{"compound": "SrZnCdF6", "space_group": "P312", "method": "SOGGA", "average ε_∞": 2.334, "zero-frequency electronic refractive index (directional average)": 1.528, "optical birefringence (extraordinary minus ordinary)": -0.043}
{"compound": "ordered Zn2Ta0.5Nb0.5N3", "space_group": "Cm, No. 8", "method": "r²SCAN+D3(BJ)-ATM", "average ε_∞": 6.654, "zero-frequency electronic refractive index (directional average)": 2.580}
{"compound": "Li2ThGeS4", "space_group": "P2/m, No. 10", "method": "GGA-PBEsol", "average ε_∞": 8.105, "zero-frequency electronic refractive index (directional average)": 2.847}
{"compound": "ordered Pb2Hg0.5Zn0.5Te3", "space_group": "P3m1, No. 156", "method": "GGA-PBEsol", "remark": "doubtful", "average ε_∞": 10.76, "zero-frequency electronic refractive index (directional average)": 3.280}
{"compound": "Cs2SiS3", "space_group": "C2/m, No. 12", "method": "r2SCAN meta-GGA", "average ε_∞": 3.271, "zero-frequency electronic refractive index (directional average)": 1.808}
{"compound": "RbKAuAs", "space_group": "P21/m", "system": "-0.75% biaxial strain in the (010) plane", "method": "SG4", "remark": "doubtful", "average ε_∞": 7.140, "zero-frequency electronic refractive index (directional average)": 2.672}
{"compound": "BaZnMgTe3", "space_group": "Cmcm", "method": "r²SCAN+D3(BJ)-ATM", "remark": "doubtful", "average ε_∞": 8.370, "zero-frequency electronic refractive index (directional average)": 2.893}
{"compound": "Rb3KS2", "space_group": "P-4m2", "method": "r2SCAN meta-GGA", "average ε_∞": 2.970, "zero-frequency electronic refractive index (directional average)": 1.723, "optical birefringence (extraordinary minus ordinary)": 0.001}
{"compound": "CuGaC4N4", "space_group": "P-43m, No. 215", "method": "DFT-LDA", "average ε_∞": 2.840, "zero-frequency electronic refractive index (directional average)": 1.685, "optical birefringence (extraordinary minus ordinary)": 0.000}
{"compound": "Mg4ZnCdO6 (magnesium zinc cadmium oxide)", "space_group": "C2/m, No. 12", "method": "r2SCAN meta-GGA", "average ε_∞": 3.611, "zero-frequency electronic refractive index (directional average)": 1.900}
{"compound": "ordered Cs0.5Rb0.5KZnO2", "space_group": "Amm2, No. 38", "method": "AM05", "average ε_∞": 2.949, "zero-frequency electronic refractive index (directional average)": 1.717}
{"compound": "ordered Mg0.5Cd0.5Se0.75S0.25", "space_group": "P1, No. 1", "method": "r2SCAN meta-GGA", "average ε_∞": 5.470, "zero-frequency electronic refractive index (directional average)": 2.339}
{"compound": "zinc tantalate", "space_group": "P42/mnm, No. 136", "system": "+3% [001] uniaxial strain", "method": "r²SCAN+D3(BJ)", "average ε_∞": 5.157, "zero-frequency electronic refractive index (directional average)": 2.271, "optical birefringence (extraordinary minus ordinary)": 0.092}
{"compound": "AgLiIn2Se4", "space_group": "I-4", "method": "HLE16", "average ε_∞": 5.101, "zero-frequency electronic refractive index (directional average)": 2.259}
{"compound": "Na3In3Se2S4", "space_group": "C2/m", "method": "GGA-PBEsol", "average ε_∞": 6.580, "zero-frequency electronic refractive index (directional average)": 2.565}
{"compound": "ordered In0.2Al0.8P", "space_group": "Imm2, No. 44", "system": "sheared by +6.75% between the [100] and [001] axes", "method": "r²SCAN+D3(BJ)", "average ε_∞": 7.803, "zero-frequency electronic refractive index (directional average)": 2.793}